Within GGA-PBEsol, the point defect V_C^× (site 1 of 6) in SnSi5C6 in #156 (supercell of 48 atoms) is found to have an average nearest-neighbor outward relaxation at the defect site of 0.044 angstrom and a largest host-atom relaxation distance of 0.090 angstrom. A neutral Te-on-In antisite in a sheet of GeIn2Te4 (28-atom cell) was studied in r²SCAN (remark: doubtful: the cell's symmetry or starting geometry may have kept it from a lower structure), where its average nearest-neighbor outward relaxation at the defect site equals 0.042 angstrom and its largest host-atom relaxation distance equals 0.086 angstrom. Within GGA-PBEsol, a neutral Cl vacancy in K2BrCl in P4/mmm (32-atom cell) is found to have an average nearest-neighbor outward relaxation at the defect site of 0.076 angstrom and a largest host-atom relaxation distance of 0.083 angstrom. Within GGA-PBEsol, the point defect Al_Ga^× in ordered Ga0.8Al0.2As in #82 (supercell of 30 atoms) is found to have an average nearest-neighbor outward relaxation at the defect site of -0.005 angstrom and a largest host-atom relaxation distance of 0.005 angstrom. A neutral Ge-on-Si antisite (site 1 of 2) in SnGe9Si2 in P3m1 (36-atom cell) was studied in GGA-PBEsol, where its average nearest-neighbor outward relaxation at the defect site equals 0.043 angstrom and its largest host-atom relaxation distance equals 0.046 angstrom. Within GGA-PBEsol, the point defect V_Al^× (site 4 of 4) in InGaAl4P4As2 in #5 (supercell of 48 atoms) is found to have an average nearest-neighbor outward relaxation at the defect site of -0.282 angstrom and a largest host-atom relaxation distance of 0.444 angstrom. Within GGA-PBE, a neutral Zn vacancy (site 5 of 6) in Zn2SeTe in P3m1 (36-atom cell) is found to have an average nearest-neighbor outward relaxation at the defect site of -0.195 angstrom and a largest host-atom relaxation distance of 0.212 angstrom. Within r²SCAN, a neutral Cl vacancy in CsRbPdCl6 in F-43m (36-atom cell) is found to have an average nearest-neighbor outward relaxation at the defect site of 0.039 angstrom and a largest host-atom relaxation distance of 0.172 angstrom. Within r²SCAN, the point defect V_P^× (site 3 of 8) in ordered In0.75Ga0.25P in #156 (supercell of 48 atoms) is found to have an average nearest-neighbor outward relaxation at the defect site of -0.003 angstrom and a largest host-atom relaxation distance of 0.496 angstrom. The point defect V_Ga^× (site 2 of 2) in Ga2NbSbO8 in #8 (supercell of 36 atoms) was studied in GGA-PBEsol, where its average nearest-neighbor outward relaxation at the defect site equals 0.128 angstrom and its largest host-atom relaxation distance equals 0.330 angstrom. Within PBE+D3(BJ), the point defect Vac_Se^× (site 2 of 4) in WMo2VSe8 in #187 (supercell of 36 atoms) is found to have an average nearest-neighbor outward relaxation at the defect site of 0.423 angstrom and a largest host-atom relaxation distance of 1.548 angstrom. The point defect Zr_Ti^× (site 1 of 2) in ordered Zr0.25Ti0.75Si2 in #38 (supercell of 36 atoms) was studied in r²SCAN, where its average nearest-neighbor outward relaxation at the defect site equals 0.049 angstrom and its largest host-atom relaxation distance equals 0.071 angstrom.